compound & method & surface energy σ [J/m^2] \\
\hline
CaCu5-type Cu$_{5}$La (0001) surface & r²SCAN & 1.4 \\